compound; symmetry; case; functional; remark; result
CoSi2; Fm-3m; Ru_i; RPBE; not checked against measurements; "relative formation energy of Ru (most stable site = 0) under extreme Co-rich conditions, at which a native defect forms at no energy cost 0.00 eV; relative formation energy of Ru (most stable site = 0) under extreme Si-rich conditions, at which a native defect forms at no energy cost 0.43 eV; formation energy above that of the most favorable Ru site, for chemical potentials at the middle of their allowed range 0.00 eV"
bare Cu(111) slab; -; "reaction [CH3S]* + Ru(tmm)(CO)3 → [CH3S]Ru(tmm)(CO)2* + CO (Ru(tmm)(CO)3 = tricarbonyl(trimethylenemethane)ruthenium) at a full inhibitor layer of methanethiol (bound by MeSH → CH3S* + ½ H2; 6.1 per nm²), 1.48 nm² surface unit cell"; r2SCAN+rVV10; an unconfirmed saddle; "reacting Ru-S distance at the transition state 3.29 Å; reacting Ru-C distance at the transition state 2.81 Å"
amorphous InGaO_x (In/Ga = 1/1); -; O atom (bonded to 1 In and 2 Ga at 1.80 to 2.06 Å), sample 4, generated by quenching, no defect introduced; LAK on r2SCAN geometries; "such values missed their lab check; a learned potential made the glass"; ¹⁷O quadrupolar coupling constant C_Q 4.60 MHz
displacement of 2 H2O from aqueous [Ru(H2O)6]³⁺ by one C7H4O3²⁻ ion to form [Ru(C7H4O3)(H2O)4]⁺; -; ligand, in any protonation state: salicylate; r2SCAN-D4/SMD//B3LYP-D4 with no outer waters; "the same calculation in ωB97M-V/SMD missed its lab check; the method's mean absolute error on like measurements is 8.8 log units"; decadic logarithm of the complexation constant at 25 °C 41.5
1T-PtSe2 monolayer, free-standing, with one top-side Se point vacancy and one Ru atom; -; binding site reached from above the sheet; r2SCAN+rVV10; -; "net atomic charge of Ru from Bader analysis 0.48 e; Ru magnetic moment (Hirshfeld) 1.99 μB; net spin moment 2 μB; r_min(Ru–Pt) 2.51 Å"
ZnO (P63mc) with Ge on 6.25% of the Zn sites (2.6×10²¹ cm⁻³); -; periodic array of neutral dopants, at the undoped r2SCAN lattice, no spin-orbit coupling; HSE06 on r2SCAN geometries; not checked against measurements; "computed mean energy of the Ge s level in the gap (above the valence band edge) 1.30 eV; computed bottom of the Ge s level in the gap (above the valence band edge) 1.25 eV; computed top of the Ge s level in the gap (above the valence band edge) 1.45 eV; filling of the Ge s level in the gap 100 %; share on Ge of the Ge s level in the gap 29 %"
reaction cyclo[CH2CH2CH2CH2CH]* → cyclo[CH2CH2CH2CHCH]* + H* on Al-terminated γ-TiAl(110); -; -; optB88-vdW//rev-vdW-DF2; the same calculation in rev-vdW-DF2 missed its lab check; activation energy (E_a) relative to the adsorbed reactant state 0.88 eV
amorphous InGaZnO4 of low density (5.24 g/cm³); -; O atom (bonded to 1 In, 1 Ga and 1 Zn at 1.82 to 2.05 Å), defect-free, quenched sample 7; r2SCAN with semicore states; "such values missed their lab check; a learned potential made the glass"; ¹⁷O quadrupolar coupling constant C_Q 4.83 MHz
zinc blende AlP; -; Sn_Al; DD-RSH-CAM + a hydrogenic model with r2SCAN's band mass; this method missed its lab check; "(0/+) charge transition level above the VBM 2.44 eV; (0/+) charge transition level below the CBM 0.05 eV"
gas-phase dissociation InMe2(NEt2) → InMe2 + NEt2; -; -; PBE0-D3(BJ)//ωB97X-D3(BJ); not checked against measurements; bond dissociation energy (BDE) at 0 K 2.50 eV
the reaction HI* + F* → HF* + I* on Rh(111); -; -; harmonic transition-state theory on rev-vdW-DF2; "this method missed its lab check on barriers; no saddle, as the path falls straight to the products"; log10 of the reverse rate constant in s⁻¹ at 300 °C, per site at unit coverages -2.8
isolated system of one neutral bromine atom and one neutral platinum atom; -; lowest-energy electronic solution found, interaction potential in units of the bare nucleus–nucleus Coulomb energy; scalar-relativistic r2SCAN; "not checked against measurements; lacks spin-orbit coupling, which matters here"; "screening function of the repulsive pair potential at 1.8 Å 3.4e-05; screening function of the repulsive pair potential at 2 Å -0.000125; screening function of the repulsive pair potential at 2.2 Å -0.000184"